First-principles data

## MgAlBO4 [I-4]
r2SCAN meta-GGA results
density: 2.95 g/cm³
energy above competing phases: 75 meV/atom
cohesive energy: 6.20 eV/atom
experiment: MgAlBO4 (sinhalite, Pnma): density = 3.48 g/cm³ (single crystal)

## Mg2TaN3 [P21/c]
r2SCAN meta-GGA results
electronic permittivity by r2SCAN: 7.11

## TaW2N3 [P3121]
r2SCAN meta-GGA results
density: 13.80 g/cm³
energy above competing phases: 129 meV/atom
cohesive energy: 7.03 eV/atom
states at Fermi level: 0.10 per eV per atom

## Lu6Nb3C8 [P1], hydrogen interstitial (H_i)
r2SCAN meta-GGA results
binding energy of one added H atom: 1.16 eV
volume that one added H atom takes up: -1.0 Å³
change of the cell's net moment with one H atom added: -0.85 μB

## Mg7NiMo16O32 [Cmm2]
r2SCAN+U results
remark: the magnetic order is undecided
largest atomic moment: 1.75 μB
magnetisation: 0.00 T

## VReCo2B2 [Pmn21]
r2SCAN meta-GGA results
volume: 9.5 Å³/atom

## KLaNb4O12 [Pmn21]
r2SCAN meta-GGA results
magnetic moment: 0.00 μB/atom

## tin telluride [P63mc]
r2SCAN meta-GGA results
electronic permittivity by r2SCAN: 18.65
experiment: SnTe (Fm-3m): electronic permittivity = 45

## BaMg2Ga2N4 [P4/m]
r2SCANh results
magnetic moment: 0.00 μB/atom

## ZnTaSi2N4 [P-6m2]
r2SCAN meta-GGA results
density: 6.46 g/cm³
energy above competing phases: 156 meV/atom
cohesive energy: 5.73 eV/atom
states at Fermi level: 0.18 per eV per atom

## Be2ZnP6 [P-1]
HSE06 hybrid DFT results
calculated band gap: 1.65 eV

## NdFe2Si2 [I4/mmm]
r2SCAN meta-GGA results
bulk modulus: 120 GPa

## lead tellurite [P41]
r2SCAN meta-GGA results
bulk modulus: 36 GPa

## X2-LSO
r2SCAN+rVV10 results
density: 7.53 g/cm³
energy above competing phases: -11 meV/atom
cohesive energy: 7.20 eV/atom
experiment: density = 7.4 g/cm³ (Ce-activated scintillator)

## Ag4PbMg2SnS8 [P-4]
r2SCAN+rVV10 results
density: 4.61 g/cm³
energy above competing phases: 80 meV/atom
cohesive energy: 3.55 eV/atom

## Ca6MgCu22 [R3m]
r2SCAN meta-GGA results
formation energy: -0.07 eV/atom

## tantalum pentoxide [I41/amd]
an optimally tuned hybrid (PBE-based) results
tuned share of exact exchange at short range: 24.7 %
spread of the Wannier function that it's tuned on: 1.18 Å²

## VO2F [P4/n], (111) surface
r2SCAN+rVV10 results
surface energy: 0.22 J/m2

## HfPtSn [F-43m]
r2SCAN meta-GGA results
shear modulus: 73.5 GPa
Young's modulus: 190 GPa

## PbPa2O6 [Immm]
r2SCAN meta-GGA results
volume: 13.8 Å³/atom

## Sc6Mg6ReAu11Sn12 [Pm]
r2SCAN meta-GGA results
volume: 22.5 Å³/atom

## FeVSi2O6 [Pbca]
r2SCAN+U results
largest atomic moment: 3.37 μB
magnetisation: 0.00 T
lead of parallel spins over the best other order: -74 meV per magnetic atom

## Ni3Ge2 [P63/m]
r2SCAN meta-GGA results
bulk modulus: 175 GPa

## Cu2Zn5BeAl2Se4S6 [C222], arsenic dopant on a selenium site (AsSe)
the study of a defect in HSE06 (with r2SCAN's lattice and size correction) results
defect's acceptor level by HSE06, above the valence-band top: 0.74 eV
defect's deepest level by HSE06, from the nearer band edge: 0.74 eV